{"compound": "PdAsS", "space_group": "P2₁3", "system": "Br(S), 1 in every 8 substituted", "method": "DFT (r2SCAN)", "a-axis lattice constant [angstrom]": 6.037, "mean distance between the dopant and its 4 nearest neighbours [angstrom]": 2.623, "change in average atomic volume [%]": 2.305}
{"compound": "Ca2Pd6Sn", "space_group": "P-3m1", "system": "(0001) surface, 17.9 Å film", "method": "r²SCAN+D3(BJ)+SOC", "work function φ [eV]": 4.5}
{"compound": "antifluorite Li₆CoO₄", "system": "S(O), 1 in every 16 substituted", "method": "DFT (r2SCAN)", "total spin magnetic moment of the cell [μ_B]": 12, "largest on-site spin moment [μ_B]": 2.486}
{"compound": "MoSeTe", "space_group": "P63mc", "system": "Sb substituting for Te, 12.5% Sb", "method": "hybrid DFT (HSE06)", "calculated energy separation between the highest filled and lowest empty states [eV]": 0.000}
{"compound": "VIr₂(101) surface", "space_group": "I4₁/amd", "system": "11.2 Å slab", "method": "DFT-PBEsol", "work function φ [eV]": 4.7}
{"compound": "SnSeTe", "space_group": "Pnma", "method": "DFT (r2SCAN)", "a-axis lattice constant [angstrom]": 16.52, "b [angstrom]": 4.079, "lattice parameter c [angstrom]": 6.046}
{"compound": "2H-CuAlO₂", "space_group": "P6₃/mmc", "system": "Se(O), 1 in every 16 substituted", "method": "AK13", "calculated largest energy gap near the Fermi level [eV]": 1.605, "calculated energy separation between the highest filled and lowest empty states [eV]": 1.605}
{"compound": "MnPt₃Cu(010) surface", "space_group": "Cmcm", "system": "9.2 Å slab", "method": "DFT (r2SCAN)", "remark": "not the ground state", "net spin moment [μ_B/atom]": 0.9}
{"compound": "CaCu2In", "space_group": "Pmma", "method": "PET-OMat-S (machine-learned potential)", "cell volume per atom [Å³ per atom]": 20}
{"compound": "Ta₂W₂S₇Te", "space_group": "P1", "system": "Vac(W)⁰ (5-fold site), 24 atoms/cell", "method": "rVV10", "remark": "doubtful: it relaxed to a cell whose proportions differ from the given one's by over 8%", "density of states N(E) averaged over approximately EF ± 0.4 eV [states/eV per atom]": 0.396}
{"compound": "Cs₄IrS₄", "space_group": "C2/m", "method": "DFT-PBEsol", "remark": "not the ground state; doubtful: the gap is so narrow that the bands may be crossed or inverted", "calculated bandgap [eV]": 0.1}
{"compound": "Pd₂Au₂Al(001) surface", "space_group": "I4/mmm", "system": "9.0 Å slab", "method": "SevenNet-0 (machine-learned potential)", "γ_surf [J/m²]": 1.1}
{"compound": "SrRh6GeAs3", "space_group": "P-6m2", "system": "Sb substituting for As, 1 in 9", "method": "hybrid DFT (HSE06)", "substitutional energy [eV]": 0.4}
{"compound": "TiPt₃Te₈", "space_group": "P3̄m1", "system": "Rh(Pt) (site 1 of 2), 1 in every 12 substituted", "method": "optB88-vdW", "remark": "doubtful: it includes the strain energy of another functional's geometry", "substitutional energy [eV]": -0.1}
{"compound": "LuScMn₄C₄", "space_group": "F222", "method": "PBEsol+DMFT", "largest long-lived d-shell local moment in the paramagnetic state [μ_B]": 0.367, "max. d-shell μ_inst [μ_B]": 1.894, "ratio of the quasiparticle effective mass to the band mass": 1.400}
{"compound": "Pd₂Au₆Al", "system": "slab cut parallel to the (100) plane, thickness: approx. 14 Å, indexing: ordered cell, substitution: Ag for outermost Au", "method": "AM05", "density of states N(E) averaged over approximately EF ± 0.2 eV [states/eV per atom]": 0.326}
{"compound": "MgZnSi2P4", "space_group": "I-4", "method": "DFT-PBEsol", "harmonic average of the effective mass of holes over crystal directions [m0]": 0.305, "Voigt–Reuss–Hill shear modulus [GPa]": 41.74, "Hill Young's modulus EH [GPa]": 107.4, "elastic modulus C11 [GPa]": 125.9, "elastic modulus C12 [GPa]": 60.78, "elastic modulus C13 [GPa]": 67.39}
{"compound": "NiCu3", "space_group": "P-6m2", "system": "(11-20) surface, 7.5 Å film", "method": "DFT (LDA)", "density of states N(E) averaged over approximately EF ± 0.2 eV [states/eV per atom]": 0.636, "spin polarization near the Fermi level [%]": -22.18, "largest on-site spin moment [μ_B]": 0.435}
{"compound": "Ag₅Al₂", "space_group": "I4/mmm", "method": "PET-MAD-S 1.6 (machine-learned potential)", "K0 [GPa]": 85}
{"compound": "chalcopyrite CuInSe₂", "system": "Hf(In), 1 in every 8 substituted", "method": "DFT (r2SCAN)", "a-axis lattice constant [angstrom]": 5.808, "lattice parameter c [angstrom]": 11.72, "mean distance between the dopant and its 4 nearest neighbours [angstrom]": 2.544, "change in average atomic volume [%]": 0.517}
{"compound": "L12 Pt₃Sn", "space_group": "Pm3̄m", "system": "Zn(Pt), 1 in every 24 substituted", "method": "WC", "density of states N(E) averaged over approximately EF ± 0.4 eV [states/eV per atom]": 0.333}
{"compound": "Ga₄PAs₂Bi", "space_group": "P4̄m2", "method": "DFT (LDA)", "calculated bandgap [eV]": 0.0}
{"compound": "MAX-phase Ta₂GaC", "system": "Bi(Ga), 1 in every 8 substituted", "method": "DFT (r2SCAN)", "density of states N(E) averaged over approximately EF ± 0.4 eV [states/eV per atom]": 0.379}
{"compound": "USiS", "space_group": "P4/nmm", "system": "neutral H interstitial, 24-atom cell", "method": "BEEF-vdW", "density of states N(E) averaged over approximately EF ± 0.4 eV [states/eV per atom]": 1.435, "spin polarization near the Fermi level [%]": 66.08, "total spin magnetic moment of the cell [μ_B]": 15.38, "largest on-site spin moment [μ_B]": 1.891}
{"compound": "Mg4As3", "space_group": "I-43d", "system": "neutral Mg vacancy, 56-atom cell, Mg-rich", "method": "optB88-vdW", "remark": "doubtful: it includes the strain energy of another functional's geometry", "formation energy [eV]": 2.0}
{"compound": "YRuPdSi₂", "space_group": "I4̄m2", "system": "Pb(Si), 1 in every 10 substituted", "method": "DFT (r2SCAN)", "density of states N(E) averaged over approximately EF ± 0.4 eV [states/eV per atom]": 0.445}
{"compound": "Mo2RuCu", "space_group": "P4mm", "system": "(110) surface, 6.7 Å film", "method": "DFT-PBEsol", "work function φ [eV]": 5.1}
{"compound": "Ga₃Al₃N₅Sb", "space_group": "P3m1", "method": "rev-vdW-DF2", "density of states N(E) averaged over approximately EF ± 0.4 eV [states/eV per atom]": 0.103}
{"compound": "Rb₂In₂As₂O", "space_group": "C2/m", "method": "DD-r²SCANH", "calculated largest energy gap near the Fermi level [eV]": 1.803, "calculated energy separation between the highest filled and lowest empty states [eV]": 1.803}
{"compound": "SbSeCl", "system": "Br substituting for Cl in a sheet, 1 in 12", "method": "DFT (r2SCAN)", "a-axis lattice constant [angstrom]": 4.009, "z_max − z_min of the atomic positions [angstrom]": 3.461, "mean distance between the dopant and its 3 nearest neighbours [angstrom]": 3.007, "change in the in-plane area per atom [%]": 0.152}
{"compound": "PdAuSn₆Sb₂(100) surface", "space_group": "C2", "system": "5.8 Å slab", "method": "r²SCAN+SOC", "density of states N(E) averaged over approximately EF ± 0.2 eV [states/eV per atom]": 0.437}
{"compound": "K₅RbBr₆", "space_group": "Cm", "method": "DFT (r2SCAN)", "remark": "doubtful", "harmonic average of the effective mass of holes over crystal directions [m0]": 1.666}